Relaxed structures from a DFT study of interstitial O near the interface of SiO2 on Si0.5Ge0.5(001) strained to Si

They can include metastable forms and reference structures, such as a clean host or a free molecule. Learned potentials proposed many of the starting structures, and made any amorphous part.

A periodic cell (Ge88H12O139Si178), relaxed in HSE06:
417
Lattice="10.8886 10.8886 0 -10.8886 10.8886 0 0.5626 0.159 30.5215" pbc="T T T"
O -8.029 8.156 0.149
O 2.862 8.149 0.156
O -2.513 2.662 0.277
O -2.513 13.55 0.27
Si 1.696 7.072 0.606
Si -6.957 9.315 0.632
Si 3.936 9.305 0.643
Si 4.403 15.042 0.633
Si 1.697 17.962 0.595
Si -1.747 9.097 0.736
Si -9.578 12.11 0.724
Si 1.326 12.093 0.711
Si -6.497 15.029 0.653
Si -1.756 19.984 0.742
Si -3.385 7.334 0.763
Si -3.601 12.418 0.774
Si 7.285 12.424 0.783
Si -1.435 14.657 0.847
Si -3.387 18.216 0.774
Si -1.444 3.776 0.852
Si 2.805 5.393 1.892
Ge -5.27 8.212 1.932
Ge 5.621 8.206 1.95
Si 2.812 16.285 1.873
Si -2.584 5.482 2.004
Ge 0.125 8.214 1.966
Si -8.089 10.855 2.015
Si 2.808 10.852 2.02
Ge 5.703 13.666 2.046
Si -2.577 16.364 2.007
Ge 0.123 19.101 1.958
Si -2.601 10.804 2.118
Si 8.284 10.806 2.122
Ge -5.182 13.656 2.053
Ge 0.117 2.634 2.18
Ge 0.12 13.502 2.168
Ge -6.684 6.76 3.304
Ge 4.206 6.756 3.321
Si 1.536 4.073 3.403
Ge -1.185 6.774 3.431
Si -9.41 9.524 3.423
Si 1.483 9.526 3.428
Ge -6.685 12.256 3.366
Ge 4.211 12.261 3.362
Si 1.544 14.955 3.38
Ge -1.179 17.664 3.431
Si -3.881 4.137 3.459
Si -4.012 9.532 3.469
Si 6.88 9.537 3.478
Si -3.878 15.022 3.466
Ge -1.26 12.141 3.554
Ge 9.627 12.145 3.552
Si -8.026 8.152 4.74
Si -2.583 2.743 4.842
Ge 0.162 5.376 4.85
Si -2.604 8.163 4.788
Si 2.863 8.157 4.751
Si -8.017 13.63 4.798
Si -2.577 13.629 4.848
Si 2.879 13.637 4.787
Ge -5.334 16.3 4.828
Ge 0.176 16.259 4.836
Ge 5.548 16.303 4.808
Si -2.593 19.062 4.793
Ge 0.142 10.785 4.92
Ge -5.363 10.869 4.859
Ge 5.529 10.88 4.862
Ge 0.138 21.673 4.916
Si -1.244 4.043 6.241
Ge -3.935 6.782 6.212
Ge 1.556 6.79 6.214
Si -6.745 9.483 6.202
Si -1.293 9.459 6.245
Si 4.146 9.499 6.205
Ge -9.355 12.234 6.222
Ge -3.932 12.248 6.236
Ge 1.546 12.245 6.211
Ge 6.957 12.259 6.242
Si -1.226 14.933 6.236
Si -6.706 14.953 6.225
Si 4.191 14.962 6.215
Ge -3.92 17.686 6.218
Ge 1.566 17.672 6.209
Si -1.287 20.358 6.261
Ge 0.125 2.705 7.646
Si -2.614 5.365 7.61
Si 2.855 5.394 7.635
Ge 0.119 8.144 7.62
Ge -5.341 8.167 7.614
Ge 5.559 8.191 7.613
Si -8.062 10.809 7.616
Si -2.606 10.823 7.626
Si 2.836 10.836 7.619
Si 8.281 10.84 7.64
Ge -5.321 13.628 7.632
Ge 0.152 13.603 7.644
Ge 5.573 13.649 7.635
Si -2.586 16.266 7.603
Si 2.875 16.285 7.635
Ge 0.133 19.028 7.62
Si 1.514 4.045 9.018
Ge -1.28 6.741 9
Ge 4.185 6.791 9.039
Si -3.952 9.489 9.013
Si 1.484 9.509 9.008
Si 6.935 9.519 9.032
Ge -6.723 12.205 8.985
Ge -1.253 12.195 9.031
Ge 4.174 12.244 8.996
Si -3.91 14.945 9.02
Si 1.554 14.937 9.024
Ge -1.248 17.63 9.015
Si 1.495 20.373 9.033
Ge 9.612 12.211 9.072
Si 6.969 14.941 9.064
Ge 4.184 17.672 9.073
Ge 0.088 5.342 10.403
Si -2.61 8.136 10.388
Si 2.808 8.189 10.408
Ge -5.353 10.821 10.392
Ge 5.544 10.883 10.415
Si -8.042 13.582 10.394
Si -2.594 13.587 10.417
Si 2.884 13.618 10.44
Ge 0.158 16.243 10.412
Ge -5.294 16.275 10.422
Si -2.612 19.024 10.375
Ge 0.139 10.823 10.467
Si 8.267 13.588 10.498
Ge 5.601 16.285 10.476
Si 2.809 19.057 10.469
Ge 0.117 21.684 10.462
Ge 1.466 6.756 11.765
Si 9.574 9.435 11.805
Si -6.739 9.539 11.832
Si -1.3 9.452 11.792
Si 4.113 9.583 11.775
Ge -9.349 12.202 11.827
Ge -3.974 12.203 11.789
Ge 1.566 12.231 11.849
Si -6.697 14.907 11.77
Si -1.21 14.891 11.788
Ge -3.902 17.661 11.834
Si -1.261 4.04 11.871
Ge -3.891 6.79 11.884
Ge 6.894 12.213 11.921
Si 4.215 14.94 11.868
Ge 1.494 17.624 11.877
Si 2.812 5.34 13.099
Ge 5.502 8.235 13.084
Si -2.666 10.774 13.147
Ge 0.134 2.666 13.231
Ge 0.056 8.094 13.196
Ge -5.323 8.236 13.203
Si 8.196 10.687 13.219
Ge -5.369 13.566 13.221
Ge 0.185 13.617 13.244
Si -2.535 16.203 13.166
Ge -0.009 18.951 13.246
Si -2.556 5.388 13.304
Si -8.042 10.852 13.294
Si 2.874 10.88 13.316
Si 2.909 16.279 13.269
Ge 5.547 13.657 13.386
Ge 4.13 6.789 14.394
Si 1.458 9.438 14.524
Ge -1.269 12.113 14.456
Ge 9.565 12.097 14.503
Si -3.9 14.892 14.515
Si 1.45 20.299 14.523
Si 1.563 4.039 14.573
Ge 4.256 17.728 14.638
Si 6.84 9.374 14.674
Si -3.983 9.544 14.661
Si 1.587 14.96 14.673
Ge -1.25 6.761 14.767
Ge -6.711 12.253 14.768
Si 7.009 15.006 14.76
Ge -1.36 17.545 14.753
Ge 4.178 12.261 14.857
Ge 5.854 5.721 15.683
Si 0.053 10.719 15.839
Si -0.073 21.466 15.79
Si 7.527 7.432 15.886
Si 2.809 8.114 15.873
Si -2.52 13.54 15.866
Si 8.366 13.505 15.98
Si 2.803 19.073 15.971
Si 3.065 3.027 16.107
Ge 0.253 5.329 16.061
Ge -5.079 5.7 16.14
Si -2.638 8.239 16.069
Ge 0.229 16.292 16.111
Ge 5.655 10.828 16.18
Ge -5.256 10.913 16.188
Si 3.017 13.881 16.253
O 1.065 11.776 16.573
O -1.081 20.431 16.585
O -10.094 11.428 16.853
Si -0.78 3.54 17.225
Si 4.351 4.716 17.209
Si -0.846 14.494 17.193
Si 1.848 6.562 17.322
Si 4.001 9.511 17.29
Si -1.459 9.768 17.337
Si -6.894 9.616 17.361
Si -3.534 12.122 17.404
Si 4.206 15.519 17.405
Si 1.81 17.532 17.42
O 2.305 2.493 17.49
Si 7.299 12.065 17.484
Si 0.806 1.895 17.729
Si 0.773 12.9 17.704
O 2.263 13.55 17.722
O 3.15 5.675 17.801
Ge -3.934 7.184 17.776
H 3.036 10.435 17.948
O -2.455 10.971 17.884
O 3.028 16.552 17.908
Si 9.031 9.56 18.031
H -7.803 10.569 18.051
Ge 7.43 7.858 18.224
O 8.409 11.063 18.18
H -1.343 14.875 18.528
O -5.715 14.993 18.46
H -1.219 3.965 18.569
O 1.126 7.188 18.641
O -0.875 8.953 18.636
O 6.686 12.989 18.669
O -3.918 13.075 18.685
O 4.966 14.978 18.742
O 1.188 18.232 18.755
Si -5.519 8.579 18.895
Si 5.348 8.685 18.962
O 0.311 12.138 19.049
O -0.736 20.036 19.139
O 0.519 1.367 19.218
Si -4.456 14.471 19.316
Si -0.216 7.676 19.392
Si 6.285 14.354 19.424
O -3.301 15.624 19.407
O -3.346 4.502 19.451
O -1.262 6.425 19.459
Si -2.844 6.047 19.66
O -4.902 9.887 19.699
O -1.085 17.367 19.665
Si -0.067 18.643 19.674
O 5.642 10.084 19.776
Si -2.698 17.096 19.809
O -6.069 7.577 20.079
O 4.814 7.598 20.07
Si 0.077 12.184 20.641
Si 0.131 1.294 20.766
O -5.024 14.171 20.785
O 0.228 8.183 20.862
O 5.879 13.985 20.929
O -1.502 12.143 21.039
O 9.416 12.06 21.04
O -3.094 6.37 21.244
Si -5.199 10.493 21.176
O 0.744 10.827 21.239
O -6.144 11.797 21.163
O 0.733 13.555 21.155
O 0.417 19.047 21.164
Si 5.622 10.464 21.344
O 0.668 2.664 21.392
O -10.074 10.847 21.399
O -2.959 17.273 21.405
O 3.299 3.043 21.476
O 4.669 11.725 21.607
Si -6.108 13.342 21.648
O 3.301 13.933 21.56
Si 4.633 7.684 21.681
Si -6.254 7.766 21.681
Si 0.084 9.468 21.831
O 7.128 10.818 21.772
O -3.801 10.953 21.812
Si 4.745 13.314 21.855
O 1.65 15.932 21.927
O 1.635 5.007 22.012
O 3.109 7.29 22.034
O -5.94 9.323 22.026
O -1.503 9.729 22.047
Si 0.181 20.392 22.046
O 5.018 9.19 22.148
Si 8.653 11.13 22.134
Si -2.246 11.163 22.103
Si 1.815 14.31 22.077
O 3.127 18.222 22.052
Si 1.869 3.394 22.162
O 9.469 9.734 22.22
O 5.593 6.648 22.445
O -5.257 6.833 22.538
Si -3.779 6.21 22.707
Si -3.801 17.033 22.764
Si 2.396 6.124 22.892
Si 2.397 17.029 22.856
O -3.841 4.661 23.194
O 0.788 9.182 23.243
O -5.592 13.474 23.177
O -3.809 15.473 23.205
O 5.23 13.585 23.368
O 0.849 20.156 23.49
O -2.094 11.791 23.574
O 8.69 11.879 23.555
O 1.519 13.786 23.572
O 3.538 16.195 23.648
O 1.755 2.833 23.665
O 3.543 5.298 23.673
O -3.013 7.045 23.862
O 1.422 6.769 23.996
O 1.409 17.637 23.968
O -3.226 17.909 23.992
Si -4.627 14.39 24.096
Si 6.27 14.515 24.176
H 1.98 14.178 24.318
H 2.178 3.282 24.4
Si 0.745 8.151 24.476
Si 0.697 18.956 24.557
O -0.843 18.591 24.761
O -0.758 7.825 24.901
O -3.647 13.418 24.923
Si -2.756 12.075 25.007
Si 8.1 12.148 25.022
O 7.258 13.532 24.991
Si 3.988 5.119 25.201
Si -2.21 7.267 25.248
O -5.513 15.199 25.182
O 5.416 15.387 25.239
Si 3.954 16.061 25.192
Si -2.281 18.145 25.278
O -3.666 10.798 25.447
O 7.191 10.868 25.471
O 1.512 8.793 25.721
O 2.797 15.103 25.817
O 2.794 4.231 25.854
O 4.142 6.56 25.886
O 4.003 17.507 25.89
O -2.1 5.842 26.026
O -1.535 12.332 26.031
O 9.36 12.352 26.012
O 1.322 19.407 25.958
O -2.166 16.743 26.091
O -2.893 8.379 26.212
O 8.043 8.452 26.222
O -5.412 8.823 26.223
O 5.504 8.831 26.238
H -8.12 10.574 26.309
Si -3.978 9.557 26.445
Si 6.924 9.6 26.455
H 2.959 10.696 26.524
O 0.8 2.685 26.677
O 0.8 13.572 26.65
Si -6.32 7.69 26.959
Si 4.613 7.674 26.957
Si -8.737 9.435 26.996
Si 2.239 9.501 26.973
Si -0.697 2.244 27.146
Si 2.07 3.566 27.136
Si -0.688 13.124 27.144
Si 2.069 14.458 27.108
O -1.485 3.626 27.486
Si -1.874 5.203 27.497
O -1.478 14.504 27.491
Si -1.888 16.076 27.537
O 3.307 8.411 27.567
O -7.574 8.47 27.619
O 3.155 13.521 27.841
O -3.969 10.182 27.943
O -7.728 13.51 27.852
O 5.333 15.049 27.941
O -5.451 6.843 28.042
O 6.932 10.201 27.959
O -5.576 15.071 27.951
O 1.65 4.764 28.117
O 5.477 6.862 28.073
O 1.131 9.943 28.071
O 1.64 15.659 28.084
O 1.148 20.883 28.134
O -0.665 6.041 28.206
O -0.677 16.922 28.229
O -3.249 5.37 28.321
O -5.47 12.37 28.286
O 5.396 12.357 28.294
O -0.487 12.07 28.366
O 10.363 12.077 28.369
O -3.248 16.212 28.392
Si -6.29 13.735 28.544
Si 4.593 13.733 28.539
Si -4.83 16.348 28.641
Si 6.06 16.346 28.607
Si -4.714 11.133 29.017
Si 6.168 11.135 29.03
Si 0.607 5.529 29.075
Si 0.157 10.753 29.075
Si 11.014 10.779 29.104
Si 0.613 16.411 29.07
O -0.961 9.738 29.68
O 9.906 9.741 29.685
O 1.435 6.71 29.799
O -5.783 10.235 29.838
O 5.108 10.22 29.845
O 1.445 17.593 29.786
H -3.113 7.249 29.856
H -3.126 18.139 29.868
O -3.619 11.797 29.99
O 7.256 11.811 30.001
O 0.024 4.476 30.136
O -6.474 14.045 30.122
O 4.407 14.059 30.113
O 0.048 15.352 30.137
H 2.475 2.222 30.216
O 5.774 5.384 30.24
H 2.488 13.121 30.225
O 5.799 16.269 30.211
O -10.008 11.241 30.45
O 0.954 11.198 30.402

A periodic cell (Ge88H12O139Si178, charge -1, net moment 1 μB), relaxed in HSE06:
417
Lattice="10.8886 10.8886 0 -10.8886 10.8886 0 0.5626 0.159 30.5215" pbc="T T T"
O -8.026 8.158 0.15
O 2.866 8.154 0.146
O -2.514 2.664 0.27
O -2.515 13.557 0.268
Si 1.701 7.075 0.596
Si -6.95 9.313 0.639
Si 3.94 9.31 0.638
Si -6.487 15.038 0.632
Si 4.407 15.04 0.635
Si 1.7 17.965 0.6
Si -1.741 9.102 0.749
Si -9.565 12.105 0.714
Si 1.328 12.101 0.708
Si -3.38 7.338 0.777
Si -3.601 12.422 0.771
Si 7.289 12.419 0.774
Si -3.38 18.224 0.782
Si -1.743 19.987 0.755
Si -1.444 3.776 0.854
Si -1.442 14.665 0.853
Si 2.817 5.4 1.88
Ge -5.265 8.217 1.947
Si 2.818 16.289 1.881
Si -2.576 5.486 2.014
Ge 0.137 8.219 1.966
Ge 5.625 8.217 1.951
Si -8.078 10.862 2.019
Si 2.814 10.861 2.016
Ge -5.177 13.669 2.046
Ge 5.714 13.669 2.048
Si -2.573 16.374 2.019
Ge 0.135 19.107 1.972
Si -2.598 10.816 2.122
Si 8.292 10.814 2.127
Ge 0.12 2.627 2.173
Ge 0.12 13.509 2.168
Ge -6.678 6.767 3.322
Ge 4.211 6.765 3.321
Si 1.544 4.076 3.39
Ge -1.172 6.784 3.434
Si -9.399 9.538 3.436
Si 1.492 9.536 3.429
Ge -6.676 12.271 3.368
Ge 4.216 12.269 3.367
Si 1.544 14.962 3.386
Ge -1.174 17.675 3.444
Si -3.875 4.145 3.471
Si -4.006 9.548 3.476
Si 6.885 9.546 3.483
Si -3.878 15.034 3.471
Ge -1.26 12.156 3.562
Ge 9.632 12.155 3.565
Ge 0.181 5.386 4.848
Si -8.015 8.17 4.758
Si -2.585 8.186 4.788
Si 2.874 8.17 4.756
Si -8.006 13.649 4.799
Si 2.886 13.648 4.794
Ge -5.327 16.319 4.836
Ge 0.184 16.273 4.849
Ge 5.563 16.318 4.832
Si -2.584 19.078 4.805
Si -2.571 2.759 4.859
Ge 0.153 10.802 4.92
Ge -5.352 10.891 4.866
Ge 5.54 10.893 4.87
Si -2.573 13.648 4.858
Ge 0.151 21.691 4.932
Ge -3.907 6.816 6.22
Ge 1.57 6.802 6.22
Si -6.732 9.513 6.217
Si 4.158 9.511 6.216
Ge -9.338 12.261 6.234
Ge 1.552 12.257 6.223
Si -6.697 14.975 6.234
Si 4.195 14.973 6.231
Ge -3.912 17.704 6.231
Ge 1.571 17.691 6.224
Si -1.222 4.064 6.252
Si -1.279 9.483 6.254
Ge -3.927 12.271 6.25
Ge 6.967 12.272 6.255
Si -1.223 14.954 6.251
Si -1.278 20.375 6.276
Si -2.578 5.405 7.619
Ge -5.311 8.207 7.623
Ge 0.138 8.166 7.625
Ge 5.574 8.213 7.633
Si -8.043 10.847 7.637
Si -2.593 10.851 7.636
Si 2.849 10.85 7.631
Ge -5.312 13.658 7.649
Si -2.576 16.293 7.624
Si 2.88 16.303 7.649
Ge 0.144 19.052 7.641
Ge 0.151 2.736 7.666
Si 2.873 5.417 7.652
Si 8.296 10.863 7.658
Ge 0.157 13.621 7.655
Ge 5.581 13.661 7.65
Ge -1.24 6.774 9.029
Si -3.935 9.538 9.042
Si 1.504 9.521 9.025
Ge 4.184 12.249 9.017
Ge -6.711 12.252 9.021
Si -3.903 14.975 9.043
Si 1.549 14.956 9.041
Si 6.988 14.981 9.046
Ge -1.242 17.659 9.043
Si 1.509 20.41 9.043
Si 1.543 4.075 9.05
Ge 4.202 6.813 9.063
Si 6.949 9.543 9.055
Ge -1.254 12.224 9.052
Ge 9.635 12.239 9.082
Ge 4.213 17.699 9.058
Ge 0.148 5.394 10.447
Si -2.597 8.164 10.4
Si 2.835 8.215 10.443
Si 8.304 8.182 10.41
Ge -5.323 10.892 10.435
Ge 5.566 10.906 10.45
Si -2.589 13.624 10.449
Si 2.886 13.633 10.448
Ge 0.163 16.27 10.441
Si 2.855 19.09 10.443
Si 2.87 2.74 10.454
Ge 0.142 10.836 10.466
Si 8.293 13.652 10.474
Ge -5.276 16.307 10.459
Ge 5.612 16.303 10.467
Ge 0.132 21.716 10.485
Si 4.222 4.073 11.848
Si -1.29 9.478 11.809
Si 9.6 9.478 11.848
Si -6.722 9.582 11.828
Si 4.146 9.589 11.825
Ge 1.562 12.238 11.849
Si -1.224 14.933 11.833
Ge 1.546 17.669 11.839
Si -1.236 4.088 11.868
Ge -3.885 6.808 11.879
Ge 1.545 6.779 11.852
Ge -9.34 12.24 11.863
Ge -3.97 12.288 11.875
Ge 6.939 12.285 11.89
Si 4.227 14.959 11.863
Ge -3.884 17.7 11.864
Ge 0.158 2.75 13.247
Ge 0.066 8.114 13.215
Ge -5.325 8.249 13.186
Ge 5.537 8.243 13.16
Si -2.658 10.8 13.171
Si 8.236 10.824 13.218
Ge 0.177 13.618 13.246
Si -2.558 16.245 13.231
Si 2.917 16.3 13.245
Ge 0.091 18.987 13.228
Si -2.557 5.408 13.303
Si 2.925 5.408 13.254
Si -8.012 10.882 13.307
Si 2.867 10.895 13.325
Ge -5.341 13.68 13.365
Ge 5.56 13.681 13.372
Ge -1.272 12.137 14.496
Ge 9.606 12.213 14.537
Si 1.593 4.07 14.623
Ge 4.268 6.851 14.622
Si 1.466 9.445 14.55
Si 6.82 9.558 14.622
Si 1.595 14.96 14.639
Ge 4.244 17.755 14.623
Si 1.469 20.381 14.551
Si -3.982 9.537 14.65
Si -3.877 15.031 14.719
Ge -1.264 17.564 14.691
Ge -1.247 6.768 14.769
Ge -6.721 12.278 14.807
Ge 4.153 12.307 14.836
Si 6.991 15.043 14.763
O 9.606 9.445 15.075
Si 8.486 8.449 15.834
Si 10.74 10.574 15.82
Si 0.056 10.722 15.857
Si -2.519 13.544 15.942
Si 2.788 19.089 15.948
Si 2.799 8.161 15.969
Si 8.341 13.568 15.992
Ge 0.242 5.348 16.082
Ge -5.102 5.736 16.122
Ge 5.883 5.772 16.108
Si -2.64 8.236 16.067
Ge 0.23 16.255 16.064
Si 3.013 2.989 16.19
Ge -5.27 10.88 16.167
Ge 5.577 10.879 16.174
Si 3.006 13.911 16.231
O -9.921 11.617 16.582
O 1.086 11.758 16.594
Si -0.802 3.568 17.25
Si -0.815 14.487 17.224
Si 4.257 4.621 17.326
Si -1.458 9.751 17.342
Si 1.825 6.56 17.372
Si -6.911 9.604 17.36
Si 3.98 9.573 17.379
Si -3.57 12.055 17.401
Si 7.239 12.081 17.436
Si 4.171 15.563 17.378
Si 1.762 17.531 17.36
O 2.272 2.567 17.631
Si 0.78 1.896 17.659
Si 9.378 9.833 17.67
Si 0.797 12.891 17.715
O 2.282 13.553 17.714
Ge -3.952 7.193 17.772
Ge 7.077 7.263 17.769
O 3.078 5.63 17.883
O -2.467 10.935 17.891
O 2.991 16.587 17.909
H -7.808 10.573 18.045
H 3.056 10.493 18.098
O 8.276 10.978 18.086
H -1.178 3.994 18.613
O -5.861 14.852 18.601
H -1.257 14.889 18.571
O 1.007 18.218 18.636
O 1.107 7.188 18.693
O -0.889 8.947 18.657
O -4.061 12.909 18.704
O 6.653 12.97 18.67
O 4.942 14.99 18.694
Si 5.379 8.539 18.897
Si -5.55 8.564 18.894
O -1.085 19.872 19.005
O 0.337 1.198 19.06
O 0.33 12.121 19.059
O -3.369 4.491 19.413
Si -0.248 7.664 19.417
Si -4.559 14.297 19.367
Si 6.253 14.357 19.383
O -3.346 15.376 19.428
O -1.293 6.415 19.463
Si -0.281 18.558 19.542
Si -2.875 6.033 19.645
O -1.26 17.261 19.567
O -4.944 9.851 19.739
O 5.922 9.854 19.742
Si -2.863 16.921 19.683
O -6.116 7.54 20.056
O 4.796 7.518 20.055
Si 0.064 1.219 20.64
Si 0.041 12.141 20.639
O 0.164 8.153 20.904
O -5.044 13.995 20.864
O 5.823 14.035 20.892
O 9.366 12.037 21.016
O -1.546 12.081 21.008
O 0.247 18.984 21.015
O 0.684 2.59 21.194
O -3.123 6.322 21.241
Si -5.237 10.413 21.231
Si 5.66 10.398 21.242
O 0.707 10.79 21.249
O 0.669 13.506 21.197
O -10.147 10.764 21.264
O -6.234 11.678 21.287
O 4.693 11.683 21.322
O -3.136 17.203 21.276
O -7.621 13.86 21.527
O 3.254 13.83 21.559
Si -6.295 7.679 21.66
Si 4.585 7.666 21.654
Si -6.163 13.232 21.73
O -3.84 10.904 21.848
Si 4.728 13.238 21.759
O 1.598 4.961 21.921
Si 0.05 9.443 21.865
O 7.079 10.838 21.852
O 1.619 15.86 21.921
Si 0.102 20.318 21.924
O 3.059 7.256 21.995
O 3.075 18.159 22.022
Si 1.792 3.342 22.079
O -5.936 9.209 22.069
O 4.938 9.197 22.067
O -1.529 9.714 22.119
Si -2.284 11.144 22.114
Si 8.629 11.107 22.128
Si 1.784 14.24 22.091
O 9.409 9.692 22.172
O -5.326 6.697 22.491
O 5.536 6.684 22.505
Si -3.835 6.119 22.683
Si -3.861 16.999 22.706
Si 2.343 6.073 22.826
Si 2.355 16.968 22.839
O -3.877 4.565 23.156
O -3.897 15.442 23.167
O 0.783 9.16 23.265
O -5.657 13.407 23.259
O 5.238 13.425 23.285
O 0.831 20.074 23.337
O 1.538 2.823 23.584
O 3.48 5.249 23.628
O -2.136 11.834 23.559
O 8.749 11.831 23.56
O 1.504 13.737 23.596
O 3.496 16.142 23.635
O 1.354 6.702 23.93
O -3.122 6.963 23.869
O 1.365 17.586 23.946
O -3.166 17.846 23.9
Si -4.678 14.375 24.107
Si 6.232 14.397 24.112
H 1.976 3.25 24.324
H 1.962 14.145 24.335
Si 0.69 8.076 24.45
Si 0.689 18.948 24.481
O -0.833 7.761 24.805
O -0.848 18.632 24.764
Si -2.779 12.093 25.006
Si 8.111 12.096 25.007
O -3.672 13.438 24.95
O 7.238 13.456 24.952
Si 3.928 5.111 25.16
Si -2.273 7.222 25.219
O -5.559 15.215 25.175
O 5.361 15.248 25.179
Si 3.943 16.006 25.167
Si -2.282 18.112 25.223
O -3.676 10.802 25.444
O 7.203 10.813 25.446
O 2.742 4.219 25.823
O 4.075 6.561 25.837
O 1.416 8.65 25.754
O 2.767 15.098 25.827
O 4.067 17.456 25.849
O 1.367 19.471 25.831
O -2.133 5.818 26.03
O -1.547 12.339 26.021
O 9.343 12.328 26.025
O -2.134 16.714 26.041
O -2.92 8.363 26.178
O 7.984 8.379 26.182
O -5.431 8.826 26.22
O 5.464 8.821 26.216
Si -3.99 9.552 26.432
Si 6.901 9.558 26.432
H -8.063 10.585 26.358
H 2.862 10.62 26.396
O 0.79 2.666 26.677
O 0.793 13.562 26.673
Si -6.319 7.66 26.93
Si 4.571 7.656 26.92
Si 2.174 9.443 26.936
Si -8.729 9.424 26.956
Si -0.707 2.225 27.149
Si 2.06 3.555 27.124
Si -0.704 13.12 27.146
Si 2.064 14.447 27.125
O -1.492 3.609 27.49
Si -1.88 5.188 27.499
O 3.275 8.397 27.548
O -1.489 14.502 27.493
Si -1.88 16.08 27.507
O -7.607 8.403 27.57
O -7.72 13.51 27.828
O 3.164 13.511 27.841
O -3.966 10.171 27.935
O 6.921 10.174 27.935
O -5.547 15.044 27.93
O 5.338 15.046 27.932
O -5.446 6.837 28.029
O 5.438 6.835 28.024
O 1.104 9.936 28.048
O 1.648 4.747 28.117
O 1.648 15.646 28.109
O 1.118 20.838 28.08
O -0.661 6.028 28.189
O -0.664 16.921 28.198
O -3.245 5.361 28.339
O -5.476 12.351 28.28
O 5.412 12.353 28.283
O -3.246 16.25 28.346
O -0.515 12.059 28.363
O 10.367 12.059 28.371
Si -6.283 13.725 28.529
Si 4.605 13.726 28.534
Si -4.831 16.343 28.606
Si 6.061 16.343 28.606
Si -4.709 11.121 29.013
Si 6.179 11.122 29.015
Si 0.608 5.525 29.069
Si 0.15 10.75 29.068
Si 11.031 10.754 29.085
Si 0.61 16.416 29.07
O -0.959 9.739 29.691
O 9.924 9.735 29.695
O 1.438 6.708 29.789
O -5.773 10.221 29.838
O 5.115 10.219 29.836
O 1.439 17.598 29.792
H -3.109 7.255 29.869
H -3.11 18.142 29.874
O -3.617 11.797 29.983
O 7.27 11.795 29.987
O 0.019 4.483 30.137
O -6.467 14.05 30.103
O 4.426 14.051 30.109
O 0.025 15.369 30.136
H 2.486 2.244 30.228
O 5.781 5.386 30.206
H 2.492 13.145 30.237
O 5.789 16.274 30.207
O -9.942 11.215 30.401
O 0.974 11.208 30.374
